First-principles data

Task: estimate the binary-encounter-Bethe (BEB) theory on Hartree-Fock orbitals with an ωB97M-V threshold result for gaseous SiH2F(NsBu2) (name: (di-sec-butylamino)fluorosilane) (remark: not checked against measurements).
Answer: peak total electron-impact ionization cross section 26.6 Å² and electron energy at the peak of the ionization cross section 78 eV

Task: estimate the PBE0-D3(BJ)/SMD//B3LYP-D4 result for the aqueous cleavage of the Si-Si bond of Si(BH3⁻)(SiH3)(OH)-SiH3 (a cluster model of silicon with boron) by OH⁻ (plus 3 explicit H2O, etchant conc. 1 M, proceeding associatively) (remark: this method missed its lab check; continuum solvation is poor at so high a charge).
Answer: Gibbs energy barrier at 25 °C (largest rise from the reactants or any minimum reached first) 80.9 kJ/mol and log10 of the Eyring rate per bond in s⁻¹ (25 °C, 1 mol/L of etchant) -1.4

Q: What does r2SCAN give for N on the Al site (NAl) in 2H-AlN (net magnetization 0 μB (q = 0), 1 μB (q = -1), metastable geometry for q = 0)?
A: The mass-weighted displacement ΔQ between the charge states (0/-1) is 2.17 amu^½ Å and the largest displacement of an atom between the charge states (0/-1) is 0.40 Å.

Q: What does PBEsol ΔSCF on r²SCAN+rVV10 geometries give for a C atom (in C4H10AlO; bonded to 3 H and C; one of 2 alike) of the adsorbed product of the step N-H* + AlMe2(OiPr) → N-AlMe(OiPr)* + CH4 on (0001)-oriented β-Si3N4 with surface concentrations of 6.0 × 10¹⁴ NH2/cm² and 6.0 × 10¹⁴ NH/cm² (adsorbed at a surface density of 0.67 × 10¹⁴ per cm²) (remark: its lab check passed, but had no case like this; the product may have lower forms)?
A: The core-level C 1s binding energy (from the vacuum level of the adsorbate-free surface, calibrated to one measured line) is 288.70 eV.

Q: What does HSE06 give for amorphous indium gallium zinc oxide (In:Ga:Zn = 3:1:2 in atomic ratio) with interstitial hydrogen (EF = E_CBM, μ = ½E(H2)) (remark: a learned potential made the glass; not checked against measurements)?
A: The standard deviation over samples of the formation energy at the most stable site (charge +1) is 0.13 eV and the standard deviation over samples of the formation energy at the most stable site (charge -1, counting only the hydride at -1) is 0.19 eV.

Task: estimate the r2SCAN result for polar o-phase HfO2 (Pca2_1) doped with Y on 6.25% of cation sites, with 1.56% of the O sites vacant for charge compensation and a further 1.56% vacant uncompensated (unstressed, a single quasi-random Hf30Y2O62 supercell, uniform P reversal in which polar and spacer layers trade places) (remark: the same calculation in r2SCAN+rVV10 missed its lab check; real films switch at far lower fields).
Answer: intrinsic coercive field from the path's steepest slope (forward) 14.8 MV/cm and intrinsic coercive field from the path's steepest slope (backward) 9.6 MV/cm

Task: estimate the PBEsol result for S substituting for Si at the (113) twin boundary in C54 TiSi2 (one solute atom per 0.72 nm², with a the shortest axis and c the longest) (remark: not checked against measurements; the fracture surfaces are metastable).
Answer: Rice-Wang change in the work of separation per solute atom (negative if embrittling) (solute at its most stable site on either fracture surface) -1.36 eV

Q: What does r2SCAN give for an O atom (bonded to 4 Zn; 3.64 Å from the defect) at an O vacancy holding one H (charge -1; as H on metal; the missing O was bonded to 1 Ga and 2 Zn; nearest metals Ga at 1.9 Å, Zn at 2.0 Å, Zn at 2.5 Å, Zn at 3.5 Å and Zn at 3.6 Å) in amorphous mixed oxide of indium, gallium and zinc in the atomic proportions 1:1:4 (remark: not checked against measurements; a learned potential made the glass; metals trap two of the electrons, and in HSE06 such forms are almost never as stable as charge +1; includes a lasting rearrangement of the glass; without the cell's charged background, about 0.2 eV higher per unit of positive charge; with the core hole its sign may differ)?
A: The initial-state O 1s binding-energy shift (relative to its element's mean in the defect-free film) is -0.50 eV and the initial-state O 1s binding-energy shift (relative to the same atom without the defect) is 0.09 eV.

Task: estimate the r²SCAN+rVV10 result for the reaction B-N + HF → B-F + H-N of one molecule with one B-N bond in a-BN (sp²) (one bond selected for low ETS, r = 1.48 Å, CN(attacked B) = 3 N, CN(leaving N) = 3 B, θ(B–N–B) = 102° and 143° relative to the bond) (remark: the glass is a bond-switching model; the highest of 2 saddles; the H passes by way of another atom).
Answer: zero-point correction to the transition-state energy (relative to the free gas and the empty glass) 0.03 eV

Q: What does DD-RSH-CAM give for an As-on-O substitution (AsO) in low quartz (SiO2)?
A: The distance from the As atom to its nearest neighbour, O (charge +5) is 1.83 Å, the displacement of the As atom from the lattice site (charge +5) is 1.58 Å, the distance from the As atom to its nearest neighbour, O (charge +4) is 1.85 Å, the displacement of the As atom from the lattice site (charge +4) is 1.27 Å, the distance from the As atom to its nearest neighbour, O (charge +3) is 1.93 Å and the displacement of the As atom from the lattice site (charge +3) is 1.38 Å.

Task: estimate the HSE06 on r²SCAN geometries result for bulk InAs (F-43m) in which 3.12% of the indium sites are occupied by germanium (impurity density 5.6×10²⁰ cm⁻³) (ordered doping with neutral centers, lattice parameters constrained to undoped r2SCAN+rVV10 values, excluding spin-orbit coupling) (remark: not checked against measurements; the sampled k-points may miss some valleys).
Answer: Fermi level above the conduction band edge (undoped host with as many electrons in jellium) 1.378 eV

Q: What does transition-state theory on rev-vdW-DF2//r²SCAN+rVV10 give for the reaction MoOCl4 → MoOCl3* + Cl* at a full inhibitor layer of ethanol (bound by EtOH → C2H5O* + ½ H2; 5.9 per nm²), less one molecule per cell, on bare Mo(110) (1.54 nm² cell, gas at 10 Pa) (remark: not checked against measurements; an upper limit; the inhibitors move aside, over an unknown barrier; the reference layer relaxed to a lower form; with estimated vibrations)?
A: The log10 of the reaction probability per collision (400 °C) is 0.0.

Task: estimate the HSE06 ΔSCF on r²SCAN+rVV10 geometries result for a Cl atom (bonded to Si; one of 3 alike) of gaseous trichloro(methyl)silane (SiMeCl3) (one molecule in free space).
Answer: core-level Cl 2p3/2 binding energy (from the vacuum level, calibrated to one measured line) 206.27 eV and core-level Cl 2p3/2 binding-energy shift (relative to Cl bonded to H in gaseous HCl) -1.12 eV

Task: estimate the rev-vdW-DF2//r²SCAN+rVV10 result for the removal of one surface atom as SiF(g) on Si(100)-(2×1), with one H on each dimer atom, after replacing 5.1 H per nm² by F (1.18 nm² cell) (remark: not checked against measurements; an upper bound).
Answer: removal energy (at the easiest site found, with any ligands taken from the surface) 5.57 eV

Q: What does LAK + Boltzmann transport with a constant mean free path give for antiperovskite Ti3InC [Pm-3m] (r2SCAN structure) (remark: the same calculation in r2SCAN missed its lab check)?
A: The apparent carrier density from the size of the mean Hall coefficient at 295 K is 2.73 ×10²² cm⁻³ and the Hall mobility at 295 K per nm of mean free path is 1.37 cm²/(V s).

Task: estimate the TASK result for an H interstitial near the Al2O3/Al0.25Ga0.75N(0001) interface (1.4 Å into the amorphous Al2O3 from interface 1, the Ga face, (0001), of Al0.25Ga0.75N against Al2O3, bonded to 1 H at charge +1, bonded to 1 Al + 1 Ga at charge -1) (remark: one site in one model; a metastable level in HSE06; the defect moves or rebonds away from this site; the same calculation in HSE06 missed its lab check).
Answer: transition level above valence band of Al0.25Ga0.75N (+1/0) 2.81 eV

Q: What does r²SCAN+rVV10 give for tetragonal (P42/nmc) HfO2 with Ce on 12.5% of the cation sites (clamped to the polar phase's (111) plane at +2% biaxial strain, in its own lowest orientation, one quasi-random Hf28Ce4O64 cell) (remark: not checked against measurements; the tetragonal cell is distorted, and is tetragonal only on average)?
A: The mean optical permittivity is 5.03.

Q: What does LAK on r²SCAN geometries give for a Ga atom (bonded to 4 O and 1 H; to 4 O without the defect; 1.83 Å from the defect) at interstitial H (charge -1; as H on metal; nearest metals Zn at 1.6 Å, Ga at 1.8 Å, In at 3.0 Å, In at 3.2 Å and Zn at 3.3 Å) in amorphous mixed oxide of indium, gallium and zinc in the atomic proportions 2:1:1 (remark: such values missed their lab check; a learned potential made the glass; usually not the lowest form at this charge)?
A: The quadrupole coupling C_Q of ⁷¹Ga is 24.3 MHz.

Q: What does r2SCAN give for Si_Ga at the Ga core of the 30° Shockley partial dislocation in GaAs [F-43m] (Burgers vector 1/6⟨112⟩, line along ⟨110⟩, glide plane (111), core structure: glide set, with its core atoms paired along the line, one defect per 16.0 Å of line) (remark: this method missed its lab check in Si; includes the potential of a charged line, which depends on the cell)?
A: The binding energy to the dislocation (positive if they attract, charge +1) is 0.64 eV.

Q: What does scalar-relativistic LDA give for the silicon–phosphorus neutral-atom pair in isolation (vs. Ecm, classical scattering on the repulsive part of V(r), lowest state found) (remark: not checked against measurements)?
A: The momentum-transfer cross section (at 100 eV) is 2.84 Å², the momentum-transfer cross section (at 300 eV) is 1.51 Å², the momentum-transfer cross section (at 1000 eV) is 0.698 Å² and the momentum-transfer cross section (at 3000 eV) is 0.281 Å².

Q: What does r²SCAN ΔSCF on HSE06 geometries give for a Si atom (bonded to 3 O at 1.66 to 1.67 Å; 1.7 Å from the defect's centre; 3.7 Å into the amorphous SiO2 from the interface) at an O vacancy (charge -1; spin moment 1 μB; 2.7 Å into the amorphous SiO2 from the interface) in a stack of SiO2/Si3N4 stack (remark: atoms' shifts narrowly missed their lab check; one small model of the interface; the mean of any spin-split line; the frozen core made Si's shifts 12% too large in test molecules)?
A: The core-level Si 2p binding-energy shift (relative to the same atom without the defect) is -3.49 eV.

Q: What does scalar-relativistic r²SCAN give for the krypton–iodine neutral-atom pair in isolation (lowest state identified, spin-unrestricted SCF)?
A: The net number of unpaired spins (0.3 Å apart) is 3, the net number of unpaired spins (0.35 Å apart) is 1, the net number of unpaired spins (0.4 Å apart) is 1, the net number of unpaired spins (0.45 Å apart) is 3, the net number of unpaired spins (0.5 Å apart) is 7 and the net number of unpaired spins (0.6 Å apart) is 3.

Task: estimate the PW6B95-D3(BJ)//ωB97X-D3(BJ) result for the gas-phase reaction HfCpCl3 + Si(O)(OSiH3)2 → Hf(OSiCl(OSiH3)2)CpCl2 (second reactant: a molecular model of a silanone, which is an Si=O; surface modeled: silica) (remark: not checked against measurements).
Answer: reaction enthalpy at 298 K -292.4 kJ/mol

Q: What does PBE0-D3(BJ)//ωB97X-D3(BJ) give for the gas-phase dissociative ionization e⁻ + (SiMe2OMe)2O → CH3OSi(CH3)2OSi(CH3)2OCH2 + H⁺ + 2 e⁻ (parent molecule: 1,3-dimethoxytetramethyldisiloxane) (remark: not checked against measurements)?
A: The thermochemical threshold energy at 0 K is 17.54 eV.